DFT results

| compound | case | theory | remark | quadrupole coupling C_Q of ⁷¹Ga [MHz] | field-gradient asymmetry η |
|---|---|---|---|---|---|
| a-InGaZnO4 model prepared by cooling at 3 K/ps | Ga atom (bonded to 4 O; 3.85 Å from the defect) at interstitial H (charge -1; as H on metal; nearest metals Zn at 1.8 Å, Zn at 2.0 Å, Ga at 2.0 Å, Ga at 2.8 Å and Zn at 3.1 Å) | DFT-r2SCAN | such values missed their lab check; a learned potential made the glass; usually not the lowest form at this charge | 12.0 | 0.78 |